Computed values

We ran PBE on CdSiBi2 (No. 156) (remark: doubtful: it includes the strain energy of another functional's geometry) and found that its E_form is 0.3 eV per atom.
We ran PBEsol on LuInTa2O8 (No. 3) and found that its conduction-band effective mass is 1.98 m_0.
When In4TeSe2S (P3m1) (P3m1 order with 12% unlike pairs) is calculated with PET-OMat-S+D3(BJ) (machine-learned potential), the average volume per atom is 30 A^3/atom.
When rock-salt indium nitride (No. 225) is calculated with r2SCAN, the Poisson's ratio (Voigt–Reuss–Hill average) is 0.254, the isotropic aggregate VP is 6.266 km/s, the shear sound speed (polycrystalline) is 3.599 km/s and the elastic-constant Debye temperature TD is 510.5 K. Measurements on InN (P63mc) find a Debye temperature of 660 K (calorimetric, fit over narrow temperature range, heat capacity Debye fit).
When LaCu2Si (No. 166) is calculated with PET-OMat-S (machine-learned potential), the E_form is -0.4 eV per atom.
We ran PBEsol on In2TeS (No. 46) (-1.2% biaxial strain parallel to (001)) and found that its E(ε) − E(0) is 1.550 meV/atom and its average in-plane normal stress (+ tensile, − compressive) is -0.739 GPa.
We ran PBEsol on GeBiGaSe4 (No. 119) and found that its computed bandgap is 0.0 eV.
When 4H-silicon is calculated with WC, the computed lowest direct bandgap is 1.123 eV. Experimentally, Si (Fd-3m) has a smallest direct gap of 3.5 eV (approximate value).
When HgZnTe2 (No. 156) (+1.5% biaxial strain parallel to (0001)) is calculated with PBE, the average volume per atom is 34 A^3/atom.
When InCu3S3 (R-3) is calculated with PBEsol, the average volume per atom is 17 A^3/atom.
We ran MACE-MPA-0 (machine-learned potential) on Ti3SiGe4 (No. 215) and found that its C11 is 52.40 GPa, its C12 is 52.29 GPa and its C44 is -5.79 GPa.
We ran Stillinger-Weber (force field) on gallium nitride (-1% biaxial strain parallel to (0001)) and found that its lowest zone-centre optic mode frequency (negative when imaginary) is 172.6 1/cm.
When TaOS (No. 65) is calculated with LDA, the average volume per atom is 15 A^3/atom.
We ran rev-vdW-DF2 on Sn6SiC3 (R3m) and found that its ρ_calc is 6.229 g/cm^3, its average nearest-neighbor distance ⟨dNN⟩ is 2.249 Å, its unit cell dimension a is 3.358 Å, its c-axis lattice parameter is 63.57 Å and its average Sn-site bond length (first coordination sphere) is 2.316 Å.
When a sheet of SnI2 is calculated with r2SCAN, the VBM depth below vacuum is 6.0 eV.
We ran PBEsol on SrPbTi2O6 (P4/mmm) (remark: doubtful) and found that its hole conductivity effective mass (directional harmonic mean) is 1.334 m_0.
When PtCoO2 (R-3m) is calculated with PW91, the E_form is -0.9 eV per atom.
We ran PBEsol on LiMgPtSn (No. 216) (remark: without LO-TO splitting) and found that its ω_max(Γ) is 346 1/cm.
We ran PBE on YCoAl4 (No. 63) and found that its magnetization M is 0.0 μB per atom.
We ran GW (G0W0@LDA) on aluminum arsenide and found that its computed lowest direct bandgap is 2.585 eV. Experiment gives it a smallest direct gap of 3.0 eV (approximate).
We ran AM05 on Bi2TiScO6 (Amm2) and found that its D(E) averaged from about 0.2 eV below to about 0.2 eV above EF is 0.296 states/eV per atom.
We ran r2SCAN on PbGe4Si7 (No. 8) and found that its mean distance between the lead site and the 4 closest atoms is 2.602 Å.
We ran RPBE on MnFePdPt (No. 25) (remark: not the ground state) and found that its magnetization M is 1.9 μB per atom.
We ran r2SCAN on a two-dimensional (2D) nanosheet of vanadium(III) oxychloride (both in-plane lattice constants changed by +2%) and found that its average nearest-neighbor distance ⟨dNN⟩ is 2.121 Å, its geometric thickness (center to center of the outermost atoms) is 5.125 Å, its minimum first-shell distance around V is 1.988 Å and its distance from vanadium to the furthest atom in its first coordination sphere is 2.387 Å.